cubic indium aluminum arsenide InAl$_{3}$As$_{4}$ in P$\bar{4}$3m, #215, point defect Bi$_{\mathrm{In}}$, atomically ordered alloy
functional: r2SCAN with HSE06 band edges
remark: such peaks were too low in GaN
emission peak energy for radiative electron capture in charge state +1: 1.00 eV

hexagonal niobium silicide NbSi$_{2}$ in P6$_{2}$22, #180, vacancy-mediated Be diffusion, Si-site substitutional–vacancy pair, vacancy also on the Si site
functional: r2SCAN meta-GGA
q$_{Bader}$(Be) at the transition state: 0.86 e
transition-state beryllium magnetic moment: 0 μ_B
relaxation volume at the saddle point: -0.7 Å^3
closest Be-Si contact in the saddle-point configuration: 2.25 Å
closest Be-Nb contact in the saddle-point configuration: 2.51 Å

uncovered (110) surface of GeO$_{2}$ with the rutile structure, ordered monolayer of the phosphonic acid C4H11O3P (R-PO(OH)2 → RPO3H* + H*, R = butyl, H* on a surface anion)
functional: optB88-vdW on rev-vdW-DF2 geometries
remark: not checked against measurements; sensitive to the slab's thickness; a small difference, which magnifies errors; at one density or more, not every molecule is bonded to the surface; at one density or more, protons moved, so the layer isn't quite the equation's product; at one density or more, a proton has passed between the heads, so the equation gives their average form
energy change per molecule added on taking the packing density from 3.74 to 4.20 per nm² (negative if energy is released): -1.8 eV

gallium vacancy in the vicinity of the interface between a pseudomorphic Al$_{0.5}$Ga$_{0.5}$N layer and GaN(0001), distance 4.1 Å into the Al$_{0.5}$Ga$_{0.5}$N from interface 1, Ga-face GaN(0001) against Al$_{0.5}$Ga$_{0.5}$N, site coordinated by 4 N
functional: HISS
remark: one site in one model; the defect moves or rebonds away from this site; not converged with the cell's size; the same calculation in HSE06 missed its lab check
Fermi level position above the GaN VBM where the stable charge state changes between +4 and +3: 0.50 eV

In-Ga-O in the amorphous phase (In:Ga at. ratio 3:1), In atom (with a share of the trapped electrons; neighbours O at 2.08, 2.08 and 2.31 Å; nearest metal In at 2.66 Å; 3.72 Å from the defect) at interstitial H (charge -1; as a hydroxyl; nearest metals In at 2.5 Å, In at 2.5 Å, In at 2.8 Å, In at 3.0 Å and In at 3.3 Å)
functional: LAK ΔSCF on r2SCAN geometries
remark: not checked against measurements; a learned potential made the glass; it may ionize in a larger cell; metals trap two of the electrons, and in HSE06 such forms are almost never as stable as charge +1; includes a lasting rearrangement of the glass; without the cell's charged background, about 0.2 eV higher per unit of positive charge
indium 3d core-level binding energy minus its mean value in the film without defects: -0.35 eV

the reaction Hf(NH)F* → Hf(NH)* + F* on Hf/N-terminated HfN(100)
functional: r2SCAN+rVV10//rev-vdW-DF2
remark: the same calculation in rev-vdW-DF2 missed its lab check
barrier height from the adsorbed reactant to the transition state: 1.53 eV

bare CoSi2(111), ending in a Si-Co-Si trilayer, Ru atom (in O3Ru; bonded to 3 O, and to Si and 2 Co of the surface) of reacted RuO4 (split into O3Ru (on Co and Si) and O (on Co and Si)), coverage 0.91 per nm²
functional: r2SCAN+rVV10
remark: other products may be lower
shortest Ru–O bond length: 2.01 Å
Ru-O bond length (max): 2.10 Å
Ru(adsorbate)-Si(surface) bond distance: 2.36 Å
shortest Ru(adsorbate)–Co(surface) bond length: 2.59 Å
d$_{max}$(Ru–Co_surf): 2.62 Å
height relative to the topmost heavy atom of the surface before adsorption: 0.9 Å

α-Al$_{2}$O$_{3}$, point defect N$_{\mathrm{O}}$, net spin moment: 0 μB for charge +1, 1 μB for charge 0
functional: DD-r2SCAN
remark: the spin is unsure; a lower electronic state was found; one vibration describes it poorly; such barriers missed their lab check, and real ones can be far lower
classical h⁺ capture barrier (CCD curve crossing, q$_{initial}$ = 0): 0.01 eV

HI* → H* + I*, MoSi$_{2}$(110) (tetragonal polymorph), Mo/Si-terminated
functional: RPBE//rev-vdW-DF2
remark: not checked against measurements
surface reaction energy ΔE, each adsorbate in its own cell: -1.14 eV

bimolecular gas-phase exchange TaBr$_{5}$ + SiH(CH$_{3}$)$_{3}$ → TaHBr$_{4}$ + SiBr(CH$_{3}$)$_{3}$
functional: transition-state theory with Eckart tunneling on PBE0-D3(BJ)//ωB97X-D3(BJ)
remark: not checked against measurements
log10(k$_{∞}$/cm³ molecule⁻¹ s⁻¹) at 100 °C: -20.4
log10(k$_{∞}$/cm³ molecule⁻¹ s⁻¹) at 200 °C: -19.3
log10(k$_{∞}$/cm³ molecule⁻¹ s⁻¹) at 300 °C: -18.5
log10(k$_{∞}$/cm³ molecule⁻¹ s⁻¹) at 400 °C: -18.0

first transition state in the aqueous cleavage of the Si-C bond of Si(OH)3-CH2Si(OH)3 (a cluster model of SiC or SiCO) by F⁻, 3 further explicit waters, etchant at 1 mol/L, associative path; at this point: Si-F forms
functional: B3LYP-D4/C-PCM
silicon–carbon separation along the bond to the leaving group: 1.869 Å
imaginary frequency (absolute value): 129 1/cm
silicon–fluorine separation along the forming bond: 2.124 Å
bond angle between the attacking and departing groups: 85 deg

Al/Co-terminated CoAl(110) with one outermost Al atom replaced by Zr
functional: BEEF-vdW on rescaled rev-vdW-DF2 geometries
remark: the same calculation in rev-vdW-DF2 missed its lab check on pure metals
reaction energy ΔE for host + Zr(s) → Zr-substituted host + Al(s): -0.06 eV
seg. energy (ref. like site at depth 4.1 Å, negative favors this site): -1.01 eV

Al(EtCp)Cl2 adsorbed on Al-terminated NiAl(100)
functional: rev-vdW-DF2
remark: this method missed its lab check on binding energies; an adsorbate's ring lies on the surface, and has nearly left its metal
adsorption free energy in the harmonic approximation at 200 °C and 10 Pa: -1.94 eV
adsorption free energy in the harmonic approximation at 300 °C and 10 Pa: -1.65 eV
adsorption free energy in the harmonic approximation at 400 °C and 10 Pa: -1.36 eV

cubic ruthenium silicide RuSi in Pm$\bar{3}$m, #221, vacancy-mediated Cd diffusion, Ru-site substitutional–vacancy pair, vacancy also on the Ru site
functional: RPBE on r2SCAN geometries
remark: not checked against measurements; activation energies built on it missed their lab check
activation energy for migration in three dimensions: 3.28 eV
E$_{saddle}$,max (solute hops) − E$_{min}$ (solute–vacancy pair): 3.29 eV

Zn(C$_{2}$H$_{5}$)$_{2}$(a) → Zn(C$_{2}$H$_{5}$)(a) + C$_{2}$H$_{5}$(a) on oxygen-precovered ruthenium (0001) at 9.8 O nm⁻², cell cross-section 1.02 nm^2
functional: harmonic transition-state theory on optB88-vdW//rev-vdW-DF2
remark: the same calculation in rev-vdW-DF2 missed its lab check on clean surfaces' barriers; any barrier to entering the layer is left out; may be too fast, as any rise to the separated fragments isn't counted
log10(reaction probability per collision from the gas) at 300 °C, site blocking by the layer ignored: 0.0

superlattice of alternating (111) layers of perovskite BaTiO$_{3}$ and CaTiO$_{3}$, repeating sequence of 3 then 1 cation planes, unstressed cell
functional: DFT-LDA
remark: not checked against measurements
E$_{form}$ from 0.75 perovskite-type BaTiO$_{3}$ and 0.25 perovskite-type CaTiO$_{3}$: 128.6 meV per formula unit